formula & system & method & remark & ΔE_mix vs. isostructural 2D Al2TeSe and 2D Al2TeS [meV/atom] \\
\hline
Al6Te3Se2S & sheet & HSEsol & doubtful: it includes the strain energy of another functional's geometry & -2.141 \\